First-principles data

FeNbO2Se2 (Cmmm) | GGA-PBEsol (remark: not the ground state) | volumetric mass density: 6.025 g cm⁻³ | ⟨dNN⟩: 2.159 angstrom | unit-cell parameter a: 6.831 angstrom | b lattice parameter: 8.961 angstrom | unit-cell parameter c: 3.050 angstrom | avg. NN distance at the Fe site (2 neighbors): 2.135 angstrom
rhombohedral IrCo3GeSi3 (R3, rhombohedral), [11-20] axis strained uniaxially by +2% | SevenNet-0 (machine-learned potential) | energy difference ΔE with respect to the unstrained lattice: 2.140 meV per atom | uniaxial normal stress (compression negative): 2.756 GPa
orthorhombic HfZrV2O8 (C222, orthorhombic) | GGA-PBEsol | calculated band gap: 0.00 eV
tetragonal YSc4N5 (I4/m, tetragonal) | PET-MAD-S 1.6 (machine-learned potential) | atomic volume: 12.0 Å3/atom